Computed values

1. ScIn3AlN5 in R3m, O substituting for N (site 5 of 5), 1 in 15: BLYP computed widest gap near the Fermi level 0.335 eV, computed gap between filled and empty levels 0.000 eV
2. NaCl-type SbY, neutral native antimony interstitial, 32 atoms/cell: LDA density of states within about 0.4 eV of the Fermi level 0.315 states/eV per atom
3. ordered Si0.75Ge0.25C in P-43m: GFN1-xTB (tight binding) bulk modulus 194 GPa
4. ordered Ga0.4Al0.6As0.8Sb0.2 in R3m, (11-20)-oriented surface, 4.1 Å thick layer: PBE+D3(BJ) (remark: doubtful: it includes the strain energy of another functional's geometry) surface energy 0.68 J/m2
5. Al4CuIr in R-3m, substitutional silver on the iridium site, 1/4 substitution: PBE substitution energy 2.05 eV
6. ZrNiSi2 in Pmn21, (010) surface, 17.2 Å film: PBEsol (remark: doubtful: it includes the strain energy of another functional's geometry) surface energy 2.26 J/m2
7. BaSrZr2O6 in Amm2: PBEsol lattice constant a 8.308 Å, lattice constant b 5.877 Å, lattice constant c 5.896 Å, density 5.808 g/cm³, mean distance to the nearest neighbour 2.205 Å, mean distance from Ba to its 12 nearest neighbours 2.966 Å
8. ordered Cd0.5Hg0.5S in P3m1, (11-20)-oriented surface, 8.4 Å thick layer: HSE06@PBE electron affinity 4.45 eV
9. AlBN2 in Pmc21, neutral H interstitial, 64-atom cell, from the pure elements: r2SCAN+D3(BJ) formation energy 3.37 eV
10. O8SiTiZr2 in I-4m2: PBE hole mass (harmonic mean over directions) 4.285 m_e, shear modulus (Hill average) 71.43 GPa, Young's modulus (Hill average) 190.9 GPa, elastic constant C11 335.5 GPa, elastic constant C12 81.91 GPa, elastic constant C13 134.7 GPa
11. B2NP in P-4m2: PBE shear modulus (Hill average) 210.4 GPa, Young's modulus (Hill average) 479.1 GPa, elastic constant C11 498.2 GPa, elastic constant C12 35.74 GPa
12. MoN in P6_3/mmc, substitutional bismuth on the molybdenum site (site 2 of 2), 1/16 substitution: PBE lattice constant a 2.886 Å, lattice constant c 11.63 Å, mean distance from the doped site to its 6 nearest neighbours 2.437 Å, change in volume per atom 3.822 %
13. AlB2-type YB2 in P6/mmm, neutral H interstitial, 24-atom cell, Y-rich: MACE-MPA-0 (machine-learned potential) formation energy 0.16 eV
14. AlCu in R-3m, (11-20)-oriented surface, 8.2 Å thick layer: r2SCAN surface energy 1.32 J/m2
15. SSeSi, substitutional arsenic on the selenium site in a sheet, 1/12 substitution: MACE-MPA-0 (machine-learned potential) substitution energy 1.17 eV
16. Co3O4 in I4_1/amd, substitutional nickel on the cobalt site (6-fold site), 1/12 substitution: SCAN computed widest gap near the Fermi level 0.885 eV, computed gap between filled and empty levels 0.000 eV
17. RuO2 in P42/mnm, (001) surface, 6.2 Å film: vdW-DF-C09 (remark: doubtful: it includes the strain energy of another functional's geometry) surface energy 2.29 J/m2
18. Ca3La in Pm-3m: PBE Drude plasma energy (mean over directions) 2.664 eV, resistivity times mean free path, ρλ (mean over directions) 15.02 10⁻¹⁶ Ω m², energy of mixing from Ca and La in the Fm-3m structure 102.1 meV/atom
19. AlGa4InN6 in P3m1, substitutional carbon on the nitrogen site (site 5 of 6), 1/24 substitution: vdW-DF (remark: doubtful) net spin moment of the cell 0.217 μB, largest spin moment on one atom 0.103 μB
20. CoCuNi in P3m1, (11-20)-oriented surface, 3.7 Å thick layer: PBEsol density of states within about 0.2 eV of the Fermi level 1.322 states/eV per atom, spin polarisation near the Fermi level -71.95 %, largest spin moment on one atom 1.894 μB
21. CGe2Si3 in Cm: GFN1-xTB (tight binding) density of states within about 0.4 eV of the Fermi level 0.082 states/eV per atom
22. Ba2Pt3Sb3Sr in R32, (10-10)-oriented surface, 6.8 Å thick layer: r2SCAN (remark: doubtful: it includes the strain energy of another functional's geometry) surface energy 0.73 J/m2
23. S6Sn2Ti, free-standing 2D crystal: LDA computed band gap 0.45 eV
24. In3AlGa2P3As3 in Cm, (010) surface, 6.1 Å film: r2SCAN+D3(BJ) electron affinity 4.77 eV